Crystal  Case  Theory  Remark  Result
amorphous mixed oxide of indium, gallium and zinc in the atomic proportions 1:4:1  O atom (bonded to 1 In and 2 Ga; 3.64 Å from the defect) at interstitial H (charge -1; as a hydroxyl; nearest metals Ga at 2.4 Å, Ga at 2.4 Å, Ga at 2.5 Å, In at 2.6 Å and Ga at 2.8 Å)  LAK on r2SCAN geometries  such values missed their lab check; a learned potential made the glass; metals trap two of the electrons, and in HSE06 such forms are almost never as stable as charge +1; includes a lasting rearrangement of the glass  C_Q(¹⁷O) 5.48 MHz
amorphous mixed oxide of indium, gallium and zinc in the atomic proportions 3:1:1  O atom (bonded to 2 In and 1 Ga at 1.86 to 2.24 Å), defect-free, quenched sample 6  r²SCAN  such values missed their lab check; a learned potential made the glass  C_Q(¹⁷O) 2.56 MHz; electric field gradient asymmetry parameter 0.76
amorphous In-Zn oxide (In:Zn = 1:2)  O atom (bonded to 2 In and 2 Zn; 3.16 Å from the defect) at interstitial H (charge -1; as a hydroxyl; nearest metals Zn at 2.5 Å, Zn at 2.6 Å, Zn at 2.7 Å, Zn at 2.8 Å and Zn at 2.9 Å)  r²SCAN  such values missed their lab check; a learned potential made the glass; it may ionize in a larger cell; metals trap two of the electrons, and in HSE06 such forms are almost never as stable as charge +1; includes a lasting rearrangement of the glass; the sign means little, as η is near 1  C_Q(¹⁷O) -3.14 MHz; electric field gradient asymmetry parameter 0.95
amorphous In-Ga-Zn oxide (In:Ga:Zn = 1:1:2)  O atom (bonded to 1 In, 1 Ga and 1 Zn; 3.40 Å from the defect) at an O vacancy (charge +2; the missing O was bonded to 2 In, 1 Ga and 1 Zn; nearest metals In at 2.3 Å, Zn at 2.5 Å, Ga at 2.8 Å, In at 2.8 Å and Ga at 3.0 Å)  LAK on r2SCAN geometries  such values missed their lab check; a learned potential made the glass  C_Q(¹⁷O) 5.39 MHz
amorphous In-Ga-O with In:Ga = 1:1  O atom (bonded to 1 In and 2 Ga; 3.46 Å from the defect) at an O vacancy (charge +2; the missing O was bonded to 1 In and 2 Ga; nearest metals Ga at 1.9 Å, Ga at 2.1 Å, In at 2.4 Å, In at 3.4 Å and In at 3.6 Å)  HSE06 on r2SCAN geometries  such values missed their lab check; a learned potential made the glass  C_Q(¹⁷O) 4.84 MHz
amorphous In-Ga-O with In:Ga = 2:1  O atom (bonded to 3 In and 1 Ga; 3.65 Å from the defect) at interstitial H (charge +1; as a hydroxyl; nearest metals In at 2.3 Å, Ga at 2.4 Å, Ga at 2.7 Å, In at 3.0 Å and In at 3.2 Å)  LAK on r2SCAN geometries  such values missed their lab check; a learned potential made the glass  C_Q(¹⁷O) 2.92 MHz
amorphous Ga-Zn oxide (Ga:Zn = 1:5)  O atom (bonded to 1 Ga and 3 Zn; to 1 Ga and 2 Zn without the defect; 3.26 Å from the defect) at an O vacancy holding one H (charge -1; as H on metal; the missing O was bonded to 4 Zn; nearest metals Zn at 1.6 Å, Zn at 1.8 Å, Zn at 2.1 Å, Zn at 2.3 Å and Zn at 3.1 Å)  LAK on r2SCAN geometries  such values missed their lab check; a learned potential made the glass; it may ionize in a larger cell; metals trap two of the electrons, and in HSE06 such forms are almost never as stable as charge +1; the sign means little, as η is near 1  C_Q(¹⁷O) -2.13 MHz
amorphous Ga-Zn-O with Ga:Zn = 5:1  O atom (bonded to 3 Ga and 1 Zn; 3.47 Å from the defect) at interstitial H (charge -1; as H on metal; nearest metals Zn at 1.7 Å, Ga at 1.7 Å, Zn at 2.5 Å, Ga at 2.9 Å and Ga at 3.1 Å)  r²SCAN  such values missed their lab check; a learned potential made the glass; usually not the lowest form at this charge  C_Q(¹⁷O) 3.46 MHz; electric field gradient asymmetry parameter 0.73
amorphous Ga2O3 (a-Ga2O3)  O atom (bonded to 3 Ga; 3.89 Å from the defect) at interstitial H (charge +1; as a hydroxyl; nearest metals Ga at 2.4 Å, Ga at 2.5 Å, Ga at 2.8 Å, Ga at 3.0 Å and Ga at 3.1 Å)  HSE06 on r2SCAN geometries  such values missed their lab check; a learned potential made the glass; includes a lasting rearrangement of the glass  C_Q(¹⁷O) 6.19 MHz
amorphous mixed oxide of indium, gallium and zinc in the atomic proportions 3:2:1  O atom (bonded to 2 In and 2 Ga; 3.07 Å from the defect) at an O vacancy (charge 0; the missing O was bonded to 1 In, 1 Ga and 1 Zn; nearest metals Zn at 1.6 Å, Ga at 1.6 Å, In at 2.2 Å, Ga at 3.2 Å and Ga at 3.7 Å)  LAK on r2SCAN geometries  such values missed their lab check; a learned potential made the glass  C_Q(¹⁷O) 2.52 MHz
amorphous Ga-Zn-O with Ga:Zn = 1:1  O atom (bonded to 1 Ga and 2 Zn; 3.27 Å from the defect) at interstitial H (charge -1; as a hydroxyl; nearest metals Ga at 2.4 Å, Zn at 2.5 Å, Zn at 2.5 Å, Ga at 2.8 Å and Ga at 3.0 Å)  HSE06 on r2SCAN geometries  such values missed their lab check; a learned potential made the glass; metals trap two of the electrons; the sign means little, as η is near 1  C_Q(¹⁷O) -4.32 MHz
amorphous Ga-Zn-O with Ga:Zn = 1:2  O atom (bonded to 4 Zn at 1.93 to 2.07 Å), defect-free, quenched sample 4  HSE06 on r2SCAN geometries  such values missed their lab check; a learned potential made the glass  C_Q(¹⁷O) -1.62 MHz
amorphous In-Ga oxide (In:Ga = 1:2)  O atom (bonded to 1 In and 2 Ga; 1.86 Å from the defect) at an O vacancy holding two H (charge +2; as one H on metal and a hydroxyl; the missing O was bonded to 2 Ga; nearest metals Ga at 1.8 Å, Ga at 2.0 Å, Ga at 2.7 Å, In at 3.3 Å and In at 3.5 Å)  LAK on r2SCAN geometries  such values missed their lab check; a learned potential made the glass  C_Q(¹⁷O) 3.94 MHz
amorphous mixed oxide of indium, gallium and zinc in the atomic proportions 2:1:3  O atom (bonded to 2 In and 2 Zn; 3.61 Å from the defect) at interstitial H (charge -1; as a hydroxyl; nearest metals Zn at 2.6 Å, Zn at 2.6 Å, In at 2.6 Å, In at 2.8 Å and In at 2.8 Å)  LAK on r2SCAN geometries  such values missed their lab check; a learned potential made the glass; it may ionize in a larger cell; metals trap two of the electrons, and in HSE06 such forms are almost never as stable as charge +1; includes a lasting rearrangement of the glass  C_Q(¹⁷O) -2.93 MHz
amorphous In-Ga-Zn oxide (In:Ga:Zn = 2:1:1)  O atom (neighbours Ga at 1.83 Å (which has 4 O), Zn at 1.90 Å (4 O), In at 2.18 Å (3 O); 2.27 Å from the defect) at an O vacancy holding one H (charge -1; as H on metal; the missing O was bonded to 1 In and 2 Ga; nearest metals Ga at 1.9 Å, Ga at 2.0 Å, In at 2.3 Å, In at 3.0 Å and Zn at 3.5 Å)  LAK on r2SCAN geometries  such values missed their lab check; a learned potential made the glass; it may ionize in a larger cell; metals trap two of the electrons, and in HSE06 such forms are almost never as stable as charge +1; the sign means little, as η is near 1  C_Q(¹⁷O) 3.27 MHz; electric field gradient asymmetry parameter 0.93
amorphous In-Zn oxide (In:Zn = 1:3)  O atom (bonded to 1 In and 3 Zn at 1.92 to 2.19 Å), defect-free, quenched sample 6  HSE06 on r2SCAN geometries  such values missed their lab check; a learned potential made the glass  C_Q(¹⁷O) 2.11 MHz
amorphous In-Zn-O with In:Zn = 1:1  O atom (bonded to 3 In; 3.32 Å from the defect) at an O vacancy (charge 0; the missing O was bonded to 4 In; nearest metals In at 1.4 Å, In at 2.0 Å, In at 2.4 Å, In at 2.5 Å and Zn at 3.3 Å)  r²SCAN  such values missed their lab check; a learned potential made the glass  C_Q(¹⁷O) 6.17 MHz; electric field gradient asymmetry parameter 0.48
amorphous In-Ga-O with In:Ga = 3:1  O atom (bonded to 4 In; 3.89 Å from the defect) at an O vacancy holding two H (charge +2; as one H on metal and a hydroxyl; the missing O was bonded to 2 In and 2 Ga; nearest metals Ga at 1.8 Å, In at 2.4 Å, Ga at 2.4 Å, In at 2.4 Å and Ga at 3.4 Å)  HSE06 on r2SCAN geometries  such values missed their lab check; a learned potential made the glass  C_Q(¹⁷O) -2.12 MHz
amorphous In2O3 (a-In2O3)  O atom (bonded to 4 In; 2.98 Å from the defect) at an O vacancy (charge +2; the missing O was bonded to 4 In; nearest metals In at 2.3 Å, In at 2.5 Å, In at 2.5 Å, In at 2.7 Å and In at 3.7 Å)  LAK on r2SCAN geometries  such values missed their lab check; a learned potential made the glass  C_Q(¹⁷O) 1.79 MHz
amorphous In-Zn-O with In:Zn = 2:1  O atom (bonded to 2 In and 2 Zn; 2.06 Å from the defect) at interstitial H (charge -1; as a hydroxyl; nearest metals In at 2.4 Å, In at 2.6 Å, Zn at 2.7 Å, Zn at 2.7 Å and In at 2.8 Å)  r²SCAN  such values missed their lab check; a learned potential made the glass; it may ionize in a larger cell; metals trap two of the electrons, and in HSE06 such forms are almost never as stable as charge +1  C_Q(¹⁷O) 2.55 MHz; electric field gradient asymmetry parameter 0.04
amorphous mixed oxide of indium, gallium and zinc in the atomic proportions 2:3:1  O atom (bonded to 2 In and 1 Ga; 3.00 Å from the defect) at an O vacancy holding two H (charge 0; as two H on metals; the missing O was bonded to 2 In and 2 Ga; nearest metals Ga at 2.2 Å, In at 2.3 Å, In at 2.4 Å, Ga at 2.5 Å and In at 3.4 Å)  r²SCAN  such values missed their lab check; a learned potential made the glass  C_Q(¹⁷O) 6.40 MHz; electric field gradient asymmetry parameter 0.48
InGaZnO4 (amorphous, quench rate = 270 K/ps)  O atom (bonded to 3 In and 1 Zn; 3.85 Å from the defect) at an O vacancy with one H 4.6 Å away (charge +1; as H on metal; the missing O was bonded to 1 In and 3 Zn; the metals nearest to the vacant site are Zn at 1.9 Å, Zn at 2.3 Å, In at 2.6 Å, Zn at 2.9 Å and Ga at 3.2 Å)  r²SCAN  such values missed their lab check; a learned potential made the glass; includes a lasting rearrangement of the glass  C_Q(¹⁷O) 1.54 MHz; electric field gradient asymmetry parameter 0.38
amorphous In-Zn-O with In:Zn = 1:5  O atom (bonded to 2 In and 2 Zn; 3.40 Å from the defect) at an O vacancy (charge 0; the missing O was bonded to 4 Zn; nearest metals Zn at 1.6 Å, Zn at 1.7 Å, Zn at 1.8 Å, Zn at 2.0 Å and Zn at 3.4 Å)  r²SCAN  such values missed their lab check; a learned potential made the glass  C_Q(¹⁷O) 1.91 MHz; electric field gradient asymmetry parameter 0.57
amorphous Ga-Zn-O with Ga:Zn = 2:1  O atom (bonded to 3 Ga; 3.67 Å from the defect) at interstitial H (charge -1; as H on metal; nearest metals Ga at 1.6 Å, Zn at 1.8 Å, Ga at 3.0 Å, Ga at 3.1 Å and Ga at 3.2 Å)  r²SCAN  such values missed their lab check; a learned potential made the glass; usually not the lowest form at this charge; includes a lasting rearrangement of the glass  C_Q(¹⁷O) 6.22 MHz; electric field gradient asymmetry parameter 0.30